First-principles data

HSE06+D3(BJ) run on monoclinic TiSnSe4 [C2/m], free-standing 2D crystal, 4L finished: electron work function = 6.11 eV